* MgZnYSi2 (space group Pmmm): PET-MAD-S 1.6 (machine-learned potential) (remark: doubtful: the cell and its end members may not have kept one structure) mixing enthalpy with respect to P4/mmm Mg2YSi2 and P4/mmm Zn2YSi2 -21.71 meV/atom